Calculated properties

- K<sub>3</sub>NaTeSeO<sub>6</sub> (P3): DFT (PBEsol) hole effective mass m<sub>h</sub>* harmonically averaged over directions 1.947 m₀, isotropic shear modulus μ (Hill approximation) 13.21 GPa, polycrystalline Young's modulus (Hill) 34.17 GPa, ω<sub>max</sub>(Γ) of the simulation cell 783.5 cm-1, mixing energy relative to K<sub>3</sub>NaTe<sub>2</sub>O<sub>6</sub> and K<sub>3</sub>NaSe<sub>2</sub>O<sub>6</sub> in the P-3 structure 2.151 meV/atom, ν (Hill average) 0.294
- ZrSeTe (P3m1), 2D slab, 5 layers: WC theoretical bandgap energy 0.00 eV